Simulation summary

B3LYP-D4/C-PCM predicts that the first transition state in the aqueous cleavage of the Ge-Ge bond of GeH(OH)2-GeH3 (a cluster model of germanium) by HF2⁻ (3 further explicit waters, etchant at 1 mol/L, associative path; at this point: Ge-F forms) has a germanium–germanium separation along the bond to the leaving group of 2.428 angstrom, an imaginary-mode frequency νi (magnitude) of 51 1/cm, a forming Ge–F bond distance of 2.514 angstrom and an entering group–reaction centre–leaving group angle of 83 deg.
transition-state theory on r²SCAN-D4//PBE0-D3(BJ) gives the gas-phase reaction Nb(NtBu)(NEt2)3 + NH3 → Nb(NtBu)(NH2)(NEt2)2 + HNEt2 (remark: not checked against measurements; the barrier from the reactants' complex may be much higher) a log10 of the reaction frequency per molecule (s⁻¹) in 100 Pa of co-reactant at 200 °C of -1.9, a log10 of the reaction frequency per molecule (s⁻¹) in 100 Pa of co-reactant at 300 °C of -1.3 and a log10 of the reaction frequency per molecule (s⁻¹) in 100 Pa of co-reactant at 400 °C of -0.8.
RPBE//r²SCAN+rVV10 gives clean Al(111) (0.83 nm² supercell) a work function Φ of 4.02 eV.
DD-r²SCAN predicts that Ir on Si's site in alpha-quartz SiO2 [P3221] (net spin 2 μB at charge -1 and 1 μB at charge -2) has a (-/2-) double acceptor level above the valence band of 8.21 eV and a (-/2-) double acceptor level below the conduction band of 2.37 eV.
rev-vdW-DF2 with HSE06 band edges predicts that an interstitial Ta atom (Ta_i) in HfZrO4 [Cmmm] (each chemical potential set to the energy per atom of the pure element) (remark: a lower state may be missing; an unsure finite-size correction; not checked against measurements) has a formation energy with the Fermi level at midgap of -0.35 eV and a preferred defect charge q with the electron chemical potential at mid-gap of 5 e.
GGA-PBEsol predicts that B1-phase GaN with Ca occupying 16.7% and Hf occupying 16.7% of cation sites (unstressed, disorder represented by a single Ga32Ca8Hf8N48 quasirandom cell) (remark: the same calculation in r2SCAN+rVV10 missed its lab check) has a relative energy with respect to the wurtzite phase of 334.1 meV per formula unit.
HSE06 hybrid DFT gives an interstitial Li atom (Li_i) in α-Ga2O3 (each chemical potential set to the energy per atom of the pure element) (remark: a lower state may be missing; not checked against measurements) a formation energy with the Fermi level at midgap of -1.80 eV, a preferred defect charge q with the electron chemical potential at mid-gap of 1 e and a ΔEf(q = +1) with the Fermi energy at the VBM of -4.12 eV.
HSE06 + transition-state theory with a kT/h prefactor predicts that a regular Zn-O bond near the interface of amorphous HfO2 on amorphous InGaZn4O7 (0.2 Å into the amorphous HfO2 from interface 1, total charge 0, reaction: among the atoms of Zn-O + HF, a step that breaks Zn-O, Zn-O, Hf-O, Hf-F, Hf-O, Hf-O, Hf-F, Hf-O and O-H and forms Ga-O, Hf-O, Hf-O, Hf-O, Hf-F, Hf-F and O-H) (remark: one path at one site in one model; a more direct path may be much lower; not checked against measurements) has a log₁₀ of the forward reaction rate (s⁻¹) including zero-point energy at 125 °C of -7.3, a log₁₀ of the forward reaction rate (s⁻¹) including zero-point energy at 400 °C of 1.2, a base-10 logarithm of the reverse rate constant (s⁻¹) including zero-point energy at 125 °C of -2.4 and a base-10 logarithm of the reverse rate constant (s⁻¹) including zero-point energy at 400 °C of 4.1.
ωB97M(2)//PBE0-D3(BJ) predicts that the gas-phase reaction Fe(CO)4(PEt3) → Fe(CO)3(PEt3) + CO (remark: this method missed its lab check; the functionals disagree widely; far from the other functionals; a ground state's spin is unsure) has a bond dissociation energy at 298 K (as an enthalpy) of 299.9 kJ/mol.
r²SCAN-D4//ωB97X-D3(BJ) gives gas-phase abstraction from WCl5 by SiCl3 to form WCl4 and SiCl4 (remark: the same calculation in ωB97M-V missed its lab check on transition metals' reaction enthalpies; strong spin-orbit coupling is left out) a molar reaction enthalpy ΔrH at T = 298 K of -172.4 kJ/mol.
RPBE//r²SCAN+rVV10 predicts that the reaction O-H* + Si2Cl6 → O-Si(SiCl3)Cl2* + HCl (first ligand exchange; SiCl3 = trichlorosilyl) on hydroxylated bixbyite In2O3(111), with 3.4 bridging OH per nm² (1.78 nm² cell) (remark: not checked against measurements) has an adsorption energy of the reactant before it reacts (negative values mean binding) of 0.20 eV and an E_rxn at the most stable site found (separated products vs. separated reactants) of 0.34 eV.
B2GP-PLYP-D3(BJ)//ωB97X-D3(BJ) predicts that the gas-phase dissociative ionization e⁻ + (SiCl3)2O → SiCl3OSiCl2⁺ (rearranged) + Cl + 2 e⁻ (parent molecule: hexachlorodisiloxane) (remark: not checked against measurements) has a 0 K thermochemical threshold energy of 11.90 eV.
r²SCAN with HSE06 band edges + a polaron self-interaction correction predicts that Sb replacing S (Sb_S) in zinc-blende CdS (growth conditions chosen to minimise the dopant's formation energy, chemical potentials of -0.21 eV (Sb) and -1.61 eV (S) referenced to the elements) (remark: not checked against measurements) has a ΔEf(q = 0) with the Fermi energy at the VBM of 1.45 eV and a formation energy with the Fermi level at midgap of 1.45 eV.
ωB97M-V//ωB97X-D3(BJ) predicts that the ionizing collision of an electron with a free OsF2 molecule producing OsF + F⁺ + 2e (remark: not checked against measurements; includes a large, rough spin-orbit shift) has a 0 K thermochemical threshold energy of 22.59 eV.
CCSD(T)//ωB97X-D3(BJ) predicts that the gas-phase ion-pair formation e⁻ + nOctSH → CH3CH2CH2CH2CH2CH2CH2CH2S⁺ (rearranged) + H⁻ + e⁻ (parent molecule: 1-octanethiol) (remark: not checked against measurements) has a 0 K thermochemical threshold energy of 9.54 eV.
ωB97X-D3(BJ) predicts that gaseous Ge(CH2tBu)Cl3⁻ (doublet, anion of: trichloro(neopentyl)germane) has a ZPVE of 4.182 eV.
r²SCAN+rVV10+SOC gives free-standing monolayer 2H-WS2 (remark: such values missed their lab check) a VBM w.r.t. vacuum of -5.72 eV.
HSE06 hybrid DFT predicts that S on Si's site next to a vacancy of Si in diamond cubic Si [Fd-3m] (charge -1, spin 1/2, about Cs symmetry, nucleus: Si with 4 Si at 2.36 Å, 4.09 Å from the atom with the most spin, mean of 2 alike) (remark: sensitive to the k-mesh) has a Voronoi spin population of the atom of 0.016 electrons, a s-projected spin magnetization within the atom's PAW sphere of 0.002 electrons, a spin-up minus spin-down p occupation in the atom's PAW sphere of 0.005 electrons and a Nd↑ − Nd↓ in the atom's PAW sphere of 0.001 electrons.
optB88-vdW//rev-vdW-DF2 predicts that CN/t-MoSi2(112), Si-terminated surface (supercell area of 1.24 nm²) (remark: not checked against measurements; the surface itself rearranges; may be far too high, as forms that rebuild the surface were set aside) has an integral formation energy per adsorbate at 11.3 nm⁻² coverage, vs. CH4(g), NH3(g) and H2(g) of 2.68 eV.
HSE06 hybrid DFT predicts that Li-Sc co-doped wurtzite ZnO with 8.33% Li and 8.33% Sc on the cation sites (no applied stress, one SQS realization with cell contents Zn40Li4Sc4O48, uniformly poled (one domain)) (remark: the same calculation in r2SCAN+rVV10 missed its lab check) has a d33 piezoelectric coefficient of 14.4 pm/V, a d31 piezoelectric coefficient of -6.2 pm/V, a d15 piezoelectric coefficient of -9.0 pm/V and a d33,f piezo coefficient of a clamped thin film (c-axis direction) of 7.33 pm/V.
r²SCAN+rVV10 gives the reaction Hf-O + H2O → Hf-OH + H-O of one molecule with one Hf-O bond in amorphous-phase Hf2Si2O5N2 (at one 2.02 Å bond picked for a low transition state, with the attacked Hf bonded to 3 O and 2 N, and the leaving O to 3 Hf at angles of 122° and 133° to the bond, in the product) (remark: a learned potential made the glass; other bonds change too; the attacked bond doesn't fully break) a Bader charge on Hf at the site of attack of 2.60 e, a q_Bader(leaving O) of -1.34 e, a net Bader charge on the reacting molecule's O of -1.32 e and a partial charge (Bader) on the transferred H of 0.67 e.
DD-r²SCAN + one-dimensional multiphonon theory with HSE06 coupling predicts that a vacancy of C next to a vacancy of Si in 4H-SiC [P63mc] (on the quasi-cubic site of C and the quasi-cubic site of Si, net spin 1 μB at charge -1 and 0 μB at charge -2, in a metastable form at charge -2) (remark: such values missed their lab check badly, and real capture can be far faster) has an electron capture cross section by direct multiphonon emission at 300 K for the defect in charge state -1 of 3.1e-19 cm².
r²SCAN+rVV10 predicts that hexafluorobutadiene adsorbed on bare Ru(0001) (undissociated, 0.99 molecules/nm²) has a total Bader charge summed over the adsorbate atoms, net of nuclear charge of -1.05 e and an adsorbate-induced work function change of 0.48 eV.
PBEsol + transition-state theory with r²SCAN vibrations predicts that substitutional Si on the Hf sublattice paired with a single Hf vacancy in HfSi [Pnma] (remark: the same calculation in r2SCAN missed its lab check on diffusion in compounds; a lower path may exist) has a log10(D_defect,b / cm² s⁻¹) at 300 °C of -26.8.
r²SCAN+rVV10 predicts that the polar Pca2₁ phase of ZrO2 with 6.25 cat.% Be and compensating vacancies on 3.12% of O sites (σ = 0, Zr30Be2O62 SQS (one configuration), lowest path found for P reversal of 32 f.u., no constraint on the path) has a transition-state cell volume normalized per cation site of 34.32 Å3 and a calculated E_gap (at the transition state) of 4.34 eV.
r²SCAN-D4//PBE0-D3(BJ) gives the gas-phase reaction Ga(NH2)(NMe2)2 → Ga(NMe2)2 + NH2 (remark: not checked against measurements) a bond dissociation energy at 298 K (as an enthalpy) of 340.6 kJ/mol.
HSE06 on r²SCAN geometries predicts that an O atom (bonded to 1 In and 2 Ga; to 1 In and 3 Ga without the defect; 3.52 Å from the defect) at interstitial H (charge -1; as a hydroxyl; nearest metals Ga at 2.5 Å, Ga at 2.6 Å, Zn at 2.6 Å, In at 2.8 Å and Ga at 2.8 Å) in non-crystalline In–Ga–Zn oxide with [In]:[Ga]:[Zn] = 1:2:1 (remark: such values missed their lab check; a learned potential made the glass; it may ionize in a larger cell; metals trap two of the electrons, and in HSE06 such forms are almost never as stable as charge +1) has a C_Q(¹⁷O) of 5.20 MHz.
scalar-relativistic r²SCAN predicts that an isolated pair of neutral Se and In atoms (lowest electronic state found, spin-unrestricted) has a ⟨S²⟩ at 0.8 Å of 0.75, a ⟨S²⟩ at 0.9 Å of 0.75, a ⟨S²⟩ at 1 Å of 0.75, a ⟨S²⟩ at 1.1 Å of 0.75, a ⟨S²⟩ at 1.2 Å of 0.75 and a ⟨S²⟩ at 1.3 Å of 0.75.
r2SCAN meta-GGA predicts that Si at the Σ5 (001) twist GB in fcc Ir (1 solute atom per 0.74 nm²) (remark: not checked against measurements) has an E_seg^FS (substitutional site in bulk Ir → as-cleaved surface site, negative = bound) of -1.34 eV.
ωB97M-V/C-PCM//B3LYP-D4 gives the formation of HCl and SiFCl3 from SiCl4 and HF in aqueous solution (undissociated solutes at 1 mol L⁻¹ in pure water, no explicit solvent molecules) (remark: checked against only a few measurements) a free-energy change ΔG from reactants to products at 25 °C of -45.4 kJ/mol.
r2SCAN meta-GGA predicts that oxygen interstitial (O_i) in low-density amorphous InGaZnO4, density 5.24 g/cc (site of a peroxide dumbbell at defect charge 0, one O lying 2.11 Å from Zn and 2.21 Å from In, its partner 1.90 Å from Ga and 2.25 Å from In) (remark: a learned potential made the glass; not checked against measurements, and a related check on crystals missed; the RPA puts such levels lower in energy; one site in one model) has a (0/2-) transition level below the conduction band of 0.85 eV.
PBE0-D3(BJ)/SMD//B3LYP-D4 predicts that the aqueous cleavage of the Si-O bond of Si(OH)3-OSn(OH)3 (a cluster model of a silicate of Sn) by OH⁻ (3 further explicit waters, etchant at 1 mol/L, associative path) (remark: this method missed its lab check; the metal has fewer neighbors than in many solids, so may react far more easily than its film; the metal may hold too few waters; forms with a further bridge, which can be much lower, were left out) has an activation free energy at 25 °C (largest rise from the reactants or any earlier minimum) of 96.6 kJ/mol and a common logarithm of the transition-state theory (TST) rate per bond per second in 1 molar etchant at 25 °C of -4.1.